First-principles data

PET-MAD-S 1.6 (machine-learned potential) run on AlInAsSb (Pm), +0.75% [100] uniaxial strain finished: E_strain = 0.326 meV atom⁻¹, σ_uniaxial (tensile > 0) = 0.499 GPa
PET-OMat-S+D3(BJ) (machine-learned potential) run on SnTiS3Se (P3m1), under biaxial strain of -4.5% in the (0001) plane, other dimensions fixed finished: E_strain = 46.16 meV atom⁻¹, average in-plane stress (tensile positive) = -8.446 GPa
PBEsol run on SnGeO4 (Cmmm), +4.5% [100] uniaxial strain finished: E_strain = 20.77 meV atom⁻¹, σ_uniaxial (tensile > 0) = 13.53 GPa
PBEsol run on TiGeSi2N4O2 (P1), +1.2% uniaxial strain along [010] finished: E_strain = 0.918 meV atom⁻¹, σ_uniaxial (tensile > 0) = 1.890 GPa